formula	case	method	remark	intrinsic coercive field from the maximum slope of the switching path, forward [MV/cm]	intrinsic coercive field from the maximum slope of the switching path, backward [MV/cm]
titanium-doped Hf0.5Zr0.5O2 in the polar Pca2_1 phase, Ti on 6.25% of cation sites	(111) film at -2% biaxial strain, one quasi-random Hf15Zr15Ti2O64 cell, uniform polarization reversal with the polar and spacer layers swapping roles	DFT (LDA)	the same calculation in r2SCAN+rVV10 missed its lab check; real films switch at far lower fields	11.8	11.7
germanium-doped Hf0.5Zr0.5O2 in the polar Pca2_1 phase, Ge on 6.25% of cation sites	(001) film at 0% biaxial strain, one quasi-random Hf15Zr15Ge2O64 cell, uniform polarization reversal through the tetragonal structure	DFT (r2SCAN)	the same calculation in r2SCAN+rVV10 missed its lab check; the tetragonal structure is distorted; real films switch at far lower fields	8.1	9.0
polar orthorhombic (Pca21) Hf0.5Zr0.5O2 with Ge on 3.12% of the cation sites	stress-free, one quasi-random Zr16Hf15GeO64 cell, uniform polarization reversal with oxygen crossing the cation planes, through Pbcm	r2SCAN+rVV10	this method missed its lab check; real films switch at far lower fields	15.6	15.8
cerium-doped Hf0.5Zr0.5O2 in the polar Pca2_1 phase, Ce on 6.25% of cation sites	(111) film at +3% biaxial strain, one quasi-random Hf15Zr15Ce2O64 cell, uniform polarization reversal with the polar and spacer layers swapping roles	DFT (PBEsol)	the same calculation in r2SCAN+rVV10 missed its lab check; real films switch at far lower fields	11.9	11.4
polar orthorhombic (Pca21) Hf0.5Zr0.5O2 with La on 6.25% of the cation sites and compensating vacancies on 1.56% of the O sites	stress-free, one quasi-random Hf15Zr15La2O63 cell, uniform polarization reversal through the tetragonal structure	r2SCAN+rVV10	this method missed its lab check; the tetragonal structure is distorted; real films switch at far lower fields	18.6	7.2
wurtzite Al0.75Sc0.25N with 8.33% Gd on the cation sublattice	stress-free, one quasi-random Al32Sc12Gd4N48 cell, uniform polarization reversal through the layered hexagonal structure	DFT (LDA)	the same calculation in r2SCAN+rVV10 missed its lab check; real films switch at far lower fields	13.7	12.7
polar orthorhombic (Pca21) Hf0.5Zr0.5O2 with Ca on 3.12% of the cation sites and compensating vacancies on 1.56% of the O sites	(001) film at +1% biaxial strain, one quasi-random Zr16Hf15CaO63 cell, uniform polarization reversal through the tetragonal structure	DFT (LDA)	the same calculation in r2SCAN+rVV10 missed its lab check; the tetragonal structure is no minimum here, so the path may pass by others; real films switch at far lower fields	10.5	9.0
wurtzite Al0.67Sc0.33N with 8.33% Y on the cation sublattice	(0001) film at +3% biaxial strain, one quasi-random Al28Sc16Y4N48 cell, uniform polarization reversal through the layered hexagonal structure	DFT (LDA)	the same calculation in r2SCAN+rVV10 missed its lab check; real films switch at far lower fields	6.2	5.9
polar orthorhombic Hf0.75Zr0.25O2 (S.G. 29, Pca21), 3.12% O site vacancies, uncompensated	stress-free, one quasi-random Hf24Zr8O62 cell, uniform polarization reversal with oxygen crossing the cation planes, through Pbcm	DFT (PBEsol)	the same calculation in r2SCAN+rVV10 missed its lab check; real films switch at far lower fields	15.6	15.5
polar orthorhombic (Pca21) ZrO2 with Y on 6.25% of the cation sites and compensating vacancies on 1.56% of the O sites	(001) film at 0% biaxial strain, one quasi-random Zr30Y2O63 cell, uniform polarization reversal with oxygen crossing the cation planes, through Pbcm	r2SCAN+rVV10	this method missed its lab check; real films switch at far lower fields	15.4	14.4
cerium-doped Pca2_1 HfO2 (6.25% of cation sites) with the dopants filling neighbouring cation planes perpendicular to the polar c axis successively	stress-free, Hf30Ce2O64 cell, uniform polarization reversal with oxygen crossing the cation planes, through Pbcm	DFT (r2SCAN)	the same calculation in r2SCAN+rVV10 missed its lab check; real films switch at far lower fields	17.4	17.4
polar orthorhombic (Pca21) ZrO2 with Mg on 3.12% of the cation sites and compensating vacancies on 1.56% of the O sites	(001) film at 0% biaxial strain, one quasi-random Zr31MgO63 cell, uniform polarization reversal through the tetragonal structure	DFT (LDA)	the same calculation in r2SCAN+rVV10 missed its lab check; real films switch at far lower fields	8.2	6.8